According to PBEsol, an O dopant on a N site (site 3 of 3) in Ti8Al2CN5 [P-3m1] (5% O substitution) has a mean density of states in a window of roughly ±0.4 eV centred on E_F of 0.348 states/eV per atom.